Calculated properties

Compound & Space group & Case & Theory & Remark & off-site displacement of Sb relative to the nearest Si site of the defect-free lattice [Å] \\
\hline
CoSi2 & Fm-3m & Sb on Si's site near Si on Co's site & DFT-r2SCAN & probably only metastable against splitting into two defects & 0.04 \\